rev-vdW-DF2 predicts that SiH4 adsorbed on silicon-terminated Mo3Si(110) after deposition of 17.7 at./nm² of silicon (in-plane cell area 1.35 nm²) (remark: this method missed its lab check on clean surfaces; the search may have missed a lower arrangement of the layer) has an adsorbate binding energy (negative = attractive) of -0.34 eV. B3LYP-D4/C-PCM with 12 explicit outer waters predicts that aqueous [Pd(C5H7O2)(OH)(H2O)] (square planar, singlet, ligand bound by 2 carbonyl O; ligand, in any protonation state: acetylacetonate) has a mean bond length from Pd to the ligand's carbonyl O of 2.002 Å, a mean Pd–O(hydroxido) bond length of 2.010 Å, a d_avg(Pd–OH₂) of 2.065 Å, a n_HB donated to outer-shell waters of 3 and a H-bond count with outer waters (solute as acceptor) of 5. HSE06 predicts that Se_C in 4H-SiC [P6_3mc] (4H polytype, charge +1, spin 1/2, on the hexagonal site of C, about Cs symmetry, nucleus: C with 4 Si at 1.84 to 1.89 Å, 1.84 Å from the atom with the most spin, mean of 2 alike) has an A_iso(¹³C) of 20.8 MHz, a dipolar ¹³C hyperfine coupling constant T (A∥ = a_iso + 2T) of 1.82 MHz, an atomic spin population (Voronoi partitioning) of 0.026 electrons, a PAW-sphere s spin population of the atom of 0.003 electrons and a p-projected spin magnetization within the atom's PAW sphere of 0.004 electrons. HSE06 gives the Si_Y–Ge_Y pair in cubic Y2O3 (charge +1, spin 1/2, on the Y site with 6 O at a mean 2.28 Å and the Y site with 6 O at a mean 2.28 Å, about C1 symmetry, nucleus: Ge with 3 O at 1.82 to 1.89 Å, part of the defect and with the most spin) (remark: this charge is never the stable one) an atomic spin population (Voronoi partitioning) of 0.499 electrons, a PAW-sphere s spin population of the atom of 0.218 electrons, a p-projected spin magnetization within the atom's PAW sphere of 0.142 electrons and a d contribution to the site's PAW-sphere spin magnetisation of 0.005 electrons. HSE06 gives F on O's site next to Sc on Hf's site in HfO2 [Pca21] (charge +1, spin 1/2, on the O site with 3 Hf at a mean 2.10 Å, about C1 symmetry, nucleus: O with 3 Hf at 2.03 to 2.23 Å, 2.56 Å from the atom with the most spin) (remark: a lower, rearranged state exists; the electron may be partly the host's own) a p-projected spin magnetization within the atom's PAW sphere of 0.089 electrons. HSE06 predicts that Sc on In's site in zinc-blende InSb [F-43m] (with the pure elements as reservoirs) (remark: an unsure finite-size correction; a hybrid suits this metal reservoir poorly; not checked against measurements) has a ΔH_f (E_F = E_VBM + E_g/2) of -0.60 eV, a defect charge state q (E_F at midgap) of 0.00 e and a formation energy in the 0 charge state with the Fermi level at the valence band maximum of -0.60 eV. r²SCAN ΔSCF on r²SCAN+rVV10 geometries gives a surface N atom (bonded to H and Si, and to Si of the adsorbate; donating an H bond to N; level with the adsorbate-free surface's top heavy atom) beside the adsorbed product of the step N-SiCl3* + N2H4 → N-SiCl2(NHNH2)* + HCl (earlier: SiCl4 binds at N-H and loses Cl as HCl) on NH2/NH-terminated β-Si3N4(0001) with 6.0 NH2 nm⁻² and 6.0 NH nm⁻² (0.67 nm⁻² coverage) (remark: its lab check passed, but had no case like this; the product may have lower forms) an E_B(N 1s) (adsorbate-free surface E_vac = 0, calibrated to one experimental line) of 401.61 eV, a binding energy offset of the nitrogen 1s photoemission peak from the substrate's own peak of 1.19 eV, a N 1s BE shift from the substrate line (initial-state part only) of 0.74 eV and a core-hole screening contribution to the N 1s BE shift relative to the substrate signal of 0.45 eV. HSE06 predicts that a Si vacancy with added H near the interface of SiO2 on the polar faces of 4H-SiC (0.7 Å into the 4H-SiC from interface 1, the Si face, (0001), of 4H-SiC against SiO2) (remark: one site in one model; includes a wider rearrangement of the stack; its rebonding leaves an atom further out short of a bond; a broken-symmetry spin state; not checked against measurements) has an energy required to remove the H atom to a free neutral atom at fixed defect charge -1 of 4.14 eV. r²SCAN+rVV10 on rev-vdW-DF2 geometries gives an ordered monolayer of the phosphonic acid C11H23O3P (R-PO(OH)2 → RPO3H* + ½ H2, R = undec-10-enyl) on bare Au(111) (3.92 molecules per nm², 2 per cell) (remark: not checked against measurements; without the herringbone reconstruction) a SAM formation energy per molecule vs the unfunctionalized surface and gas-phase precursor (negative if exothermic) of -1.35 eV and a φ (uncoated substrate) of 5.30 eV. r²SCAN+rVV10 gives the reaction AlCH3(g) → AlCH3* (adsorption of a growth species) on H-covered AlN(000-1) (H on three top atoms in four, 1.00 nm² cell) (remark: includes a rearrangement of the surface; charges from the smooth valence density) a Bader charge of the adsorbed Al atom of 0.92 e and a Bader charge of the adsorbed C atom of -0.64 e. r²SCAN-D4/SMD//B3LYP-D4 with no outer waters gives [Hf(OH)6]²⁻ + C9H7NO ⇌ [Hf(C9H6NO)(OH)5]²⁻ + H2O in water (ligand, in any protonation state: 8-hydroxyquinolinate) (remark: not checked against measurements, and ωB97M-V/SMD's mean absolute error on binding constants is 9.3 log units) a log K_eq at 25 °C of 2.7. LAK on r²SCAN geometries predicts that a Ga atom (bonded to 4 O; 2.94 Å from the defect) at an O vacancy (charge +2; the missing O was bonded to 3 Ga; nearest metals Ga at 2.2 Å, Ga at 2.3 Å, Ga at 2.4 Å, Ga at 2.9 Å and Ga at 3.3 Å) in amorphous gallium-zinc oxide (5:1 Ga:Zn) (remark: such values missed their lab check; a learned potential made the glass) has a C_Q (e²qQ/h) of ⁷¹Ga of 14.5 MHz. HSE06 on r²SCAN geometries predicts that wurtzite CdSe (P63mc) with Al on 6.25% of the Cd sites (1.1×10²¹ cm⁻³) (periodic array of neutral dopants, at the undoped r2SCAN+rVV10 lattice, no spin-orbit coupling) (remark: this method missed its lab check) has a calculated change in E_g with doping (host-like valence edge to host-like conduction edge) of -0.147 eV. r²SCAN on r²SCAN+rVV10 geometries gives a surface Pd atom (bonded to 9 Pd, and to C of the adsorbate; 0.1 Å above the adsorbate-free surface's top heavy atom; one of 5 alike) beside reacted W(CO)6 (split into C5O5W (on Pd) and CO (on Pd)) on bare Pd(111) (coverage 0.95 per nm²) (remark: other products may be lower) a ground-state q_Bader(Pd) of 0.07 e, a final-state Bader charge of Pd, including the core-hole charge of 0.26 e and a range (max − min) of Pd 3d5/2 shifts over like atoms in the initial-state approximation of 0.07 eV. rev-vdW-DF2 predicts that an adlayer of atomic F on Al/Cu-terminated θ-CuAl2(101) (1.41 nm² cell) (remark: not checked against measurements; the surface itself rearranges; at best metastable in rev-vdW-DF2; may be far too high, as forms that rebuild the surface were set aside) has an integral formation energy per adsorbate at 12.8 nm⁻², referred to gaseous F2 of -4.24 eV. ωB97X-D3(BJ) gives the product complex of the gas-phase abstraction Cu(hfac)(cod) + OH → Cu(cyclo[CH2CH2CHCHCH2CHCHCH])(hfac) + H2O (doublet; cod: 1,5-cyclooctadiene, hfac: hexafluoroacetylacetonate) a distance between the C and H atoms whose bond is broken in the reaction of 3.09 Å, a C-H MBO (bond broken on reaction) of 0.00, an oxygen–hydrogen distance for the bond that the reaction forms of 0.97 Å and a Mayer bond order (MBO) of the O–H bond created during the reaction of 1.00.